{"compound": "Mg4YLaCa2Si4", "space_group": "C2/m", "method": "r2SCAN+SOC", "remark": "doubtful: it includes the strain energy of another functional's geometry", "formation energy [eV per atom]": -0.45}
{"compound": "MoNb2O8", "space_group": "Cmm2", "method": "TPSS", "calculated band gap E_g [eV]": 1.55}
{"compound": "TlSb2", "space_group": "P6/mmm", "system": "fixed TlBi2 cell", "method": "GGA-PBEsol", "remark": "doubtful", "average Fermi velocity [10⁵ m/s]": 9.562}
{"compound": "TiC (titanium carbide)", "space_group": "P-6m2", "method": "GW (G0W0@PBE)", "electronic DOS in a window of about ±0.2 eV centered on the Fermi energy [states/eV per atom]": 0.165}
{"compound": "Co2AuCuN", "space_group": "P4/mmm", "method": "r²SCAN", "remark": "not the ground state", "calculated band gap E_g [eV]": 0.00}
{"compound": "AgSO3 (silver dithionate)", "space_group": "P2_1/m", "method": "EV93", "orientationally averaged effective hole mass (harmonic average) [m_e]": 1.388}
{"compound": "Mo3V2", "space_group": "P4/mmm", "method": "BEEF-vdW", "electronic DOS in a window of about ±0.2 eV centered on the Fermi energy [states/eV per atom]": 0.657}
{"compound": "ScInAl2N4", "space_group": "P4/mmm", "method": "SCAN+rVV10", "calculated band gap E_g [eV]": 2.10}
{"compound": "SnCuSc3Se7", "space_group": "P6_3", "method": "r²SCAN", "effective mass of electrons [m_e]": 0.39}
{"compound": "AlSBr", "space_group": "R3m", "method": "RPA@r2SCAN", "formation energy [eV per atom]": -1.43}
{"compound": "Ir4Fe5", "space_group": "I4/mmm", "method": "r²SCAN", "remark": "not the ground state", "electronic DOS in a window of about ±0.2 eV centered on the Fermi energy [states/eV per atom]": 0.913, "DOS spin polarization near E_F [%]": -6.34, "maximum spin magnetic moment on a single atom [μB]": 2.843}
{"compound": "BaGe3O4", "space_group": "P-62c", "method": "r²SCAN", "bulk elastic modulus [GPa]": 44}
{"compound": "FeMnNbSc", "space_group": "F-43m", "method": "GGA-PBEsol", "remark": "without LO-TO splitting", "highest optical phonon frequency at Γ [cm-1]": 295}
{"compound": "In6NP4As", "space_group": "P3m1", "method": "GGA-PBEsol", "formation energy [eV per atom]": -0.07}
{"compound": "Ag3Cr", "space_group": "I4/mmm", "method": "PBEsol+DMFT", "largest long-lived d-shell local moment in the paramagnetic state [μB]": 4.560, "largest equal-time local magnetic moment of any d shell [μB]": 4.612}
{"compound": "InB3N4", "space_group": "Amm2", "system": "biaxial ε_∥ = +0.75%, (010) plane", "method": "mTASK", "effective mass of electrons [m_e]": 0.39}
{"compound": "Ga2Al2ScN5", "space_group": "C2", "method": "GGA-PBEsol", "remark": "doubtful: it relaxed to a cell whose proportions differ from the given one's by over 8%", "volume [A^3/atom]": 11.5}
{"compound": "bcc niobium", "method": "LAK", "electronic DOS in a window of about ±0.2 eV centered on the Fermi energy [states/eV per atom]": 1.522, "average Fermi velocity [10⁵ m/s]": 5.516}
{"compound": "Ru2Mo", "space_group": "C2/m", "system": "ε_[100] = +1%, uniaxial", "method": "PET-OMat-S (machine-learned potential)", "volume [A^3/atom]": 14.5}
{"compound": "Sc2AuIn3", "space_group": "P3m1", "method": "PET-MAD-S 1.6 (machine-learned potential)", "bulk elastic modulus [GPa]": 70}
{"compound": "AlGaIn2Sb4", "space_group": "Amm2", "method": "MACE-MPA-0 (machine-learned potential)", "polycrystalline shear modulus in the Voigt-Reuss-Hill approximation [GPa]": 20.71, "Young's modulus (Voigt–Reuss–Hill average) [GPa]": 53.98, "ν_H": 0.303, "empirically estimated Vickers hardness [GPa]": 3.127, "polycrystalline longitudinal elastic wave velocity v_l [km/s]": 3.777, "polycrystalline transverse sound velocity [km/s]": 2.007}
{"compound": "SrGeH6", "space_group": "Fm-3m", "method": "DD-RSH-CAM", "calculated band gap E_g [eV]": 3.69}
{"compound": "Sn2Pd3Ni3", "space_group": "P2_1/m", "system": "[001]–[010] shear strain: +4.5%", "method": "PET-OMAD-S (machine-learned potential)", "strain energy [meV/atom]": 5.044, "shear stress σ_s [GPa]": 2.469}
{"compound": "RuNdCa2O6", "space_group": "Fm-3m", "method": "SevenNet-l3i5 (machine-learned potential)", "remark": "without LO-TO splitting", "highest optical phonon frequency at Γ [cm-1]": 819}